Calculations on rock-salt InAs [Fm-3m] with MACE-MPA-0 (machine-learned potential) yield a ΔE_f of -0.05 eV per atom. Measurements on InAs (zincblende, F-43m) find a formation enthalpy of -57.7 kJ/mol (300 K).